Within AM05, Ir5Pd3Pb2Ge2 [Pmm2] (at 4.5 GPa) is found to have a computed band-gap energy of 0.0 eV.